Computed values

[B2GP-PLYP-D3(BJ)//ωB97X-D3(BJ)] gas-phase ion-pair dissociation e⁻ + SeO2Cl → SeO2⁺ + Cl⁻ + e⁻ (remark: not checked against measurements): reaction threshold energy from thermochemistry at 0 K = 8.75 eV